Simulation summary

Task: estimate the hybrid DFT (HSE06) result for Ba$_{Zr}$ in amorphous Zr$_{33.33}$O$_{66.67}$ (remark: this method missed its lab check; a learned potential made the glass).
Answer: 1σ site-to-site variation in the vertical trap level above E$_{V}$, charge state change -1 to -2 0.32 eV